Task: estimate the hybrid DFT (HSE06) result for a neutral Be vacancy (site 2 of 2) in Be2ZnTe3 in Cc (36-atom cell, from the pure elements) (remark: doubtful: it includes the strain energy of another functional's geometry).
Answer: defect formation enthalpy ΔHf 2.92 eV

Q: What does DFT-PBEsol give for CsTlCl₂ in R3m?
A: The formation enthalpy is -1.48 eV/atom.

Task: estimate the DFT (r2SCAN) result for La4Ir8Si3Ge5 in C2.
Answer: mass per unit volume 11.53 g/cm3, avg. NN distance rNN 2.601 angstrom, lattice parameter a 21.06 angstrom, b 6.013 angstrom, c-axis lattice parameter 6.031 angstrom and β angle of the conventional unit cell 106.6 degrees

Task: estimate the hybrid DFT (HSE06) result for lukechangite Na₃Ce₂C₄O₁₂F (remark: doubtful: it includes the strain energy of another functional's geometry).
Answer: formation enthalpy -2.35 eV/atom

Q: What does DFT-PBEsol give for a (112̄0)-oriented wurtsalt ZnZrN₂ surface in P3m1 (t_film = 8.2 Å)?
A: The surface energy σ is 1.59 J/m2.

Task: estimate the hybrid DFT (HSE06) result for the (110) surface of YSc4Hf in Amm2 (8.3 Å film) (remark: doubtful: it includes the strain energy of another functional's geometry).
Answer: surface energy σ 1.42 J/m2

Task: estimate the DFT (r2SCAN) result for the (11-20) surface of CsO3Cl in R3m (9.5 Å film).
Answer: electron affinity χ 0.76 eV

Q: What does HSE12s give for BaTiAsPO₈ in P3?
A: The median energy of optical transitions is 11.39 eV.

Q: What does r2SCAN+D3(BJ)+SOC give for a (100)-oriented Ta₄Pt surface in I4/m (t_film = 10.6 Å)?
A: The surface energy σ is 3.14 J/m2.

Q: What does DFT (r2SCAN) give for the (010) surface plane of gallia (Ga₂O₃) in Pbcn (t_film = 5.0 Å)?
A: The valence band maximum below the vacuum level is 6.76 eV.

Q: What does r2SCAN+D3(BJ)-ATM give for a (010)-oriented K₂HOBr surface in P2₁/m (t_film = 4.2 Å)?
A: The valence band maximum below the vacuum level is 5.14 eV.

Task: estimate the DFT (r2SCAN) result for La₂Zn₃Ga₄Sn in C222.
Answer: density of electronic states g(E) within roughly 0.4 eV on either side of the Fermi level 0.273 states/eV per atom

Q: What does DFT-PBEsol give for a (10-10) film of Sc₂InN (film thickness ~14 Å, plane indexed on the ordered lattice)?
A: The vacuum work function is 3.33 eV.

Q: What does DFT-PBEsol give for BaCaZn in I4mm?
A: The calculated E_gap is 0.00 eV.

Task: estimate the SG4 result for Sb substituting for P (next to 3 Nb and 3 Ta) in Ta2Nb4As3P3 in C2 (1 in 9) (remark: doubtful: it includes the strain energy of another functional's geometry).
Answer: substitution energy 2.51 eV

Task: estimate the DFT-PBEsol result for the neutral v_Cd defect (site 4 of 6) in Cd₆STe₅ in P3m1 (cell size N_atoms = 36).
Answer: calculated energy gap between occupied and unoccupied states 0.000 eV

Task: estimate the hybrid DFT (HSE06) result for the Zn_Al defect (site 2 of 2) in Al₂B₄N₅As in R3 (1 in every 8 substituted) (remark: doubtful: it includes the strain energy of another functional's geometry).
Answer: substitution energy 3.78 eV

Task: estimate the DFT-PBEsol result for BaMg₃Ga₂ in C2/m.
Answer: formation enthalpy -0.29 eV/atom

Q: What does TASK give for a (110)-oriented CrIr surface in P4/mmm (t_film = 9.3 Å) (remark: doubtful: the cells may be in different spin or electronic states, so their differences needn't come from the stated change)?
A: The density of electronic states g(E) within roughly 0.2 eV on either side of the Fermi level is 0.798 states/eV per atom.

Task: estimate the DFT (r2SCAN) result for the (11-20) surface of NiBiTe in P3m1 (4.0 Å film).
Answer: avg. NN distance rNN 2.495 angstrom, film thickness (nucleus to nucleus) 2.354 angstrom and closest atom–atom distance 2.461 angstrom

Task: estimate the BEEF-vdW result for Ba4CaInAl5 in P-6m2.
Answer: density of electronic states g(E) within roughly 0.4 eV on either side of the Fermi level 0.630 states/eV per atom

Q: What does PET-OMat-S+D3(BJ) (machine-learned potential) give for As substituting for Te (next to 4 Cd) in Cd3HgTe4 in Amm2 (1 in 16)?
A: The substitution energy is 1.13 eV.

Q: What does PET-OMat-S (machine-learned potential) give for SnGe3C4 in Cm?
A: The alloy formation enthalpy from the Cmmm parent compounds GeC and SnC is 30.16 meV atom⁻¹.

Q: What does DFT (r2SCAN) give for Cu₂ZnBr₄ in P4̄2m?
A: The formation enthalpy is -0.75 eV/atom.